Crystal  Symmetry  Method  Direct-transition absorption coefficient α(589 nm) [per μm]
C9H14Br5Cu2N  P-1  r2SCAN+rVV10 shifted to the HSE06 gap  8.4
SrFeTeO6  C2  r2SCAN+U shifted to the HSE06 gap  10